DFT results

NbB2 (P6/mmm), Rh migration by the vacancy mechanism, on Nb's site, paired with a vacancy of Nb | PBEsol on r2SCAN geometries (remark: not checked against measurements) | solute-vacancy binding energy (positive if they attract): -0.03 eV
hexagonal Ta2AlC (P6_3/mmc, No. 194), potassium diffusion via vacancies, Al-site substitutional–vacancy pair, vacancy also on the Al site | PBEsol on r2SCAN geometries (remark: not checked against measurements) | solute-vacancy binding energy (positive if they attract): 0.50 eV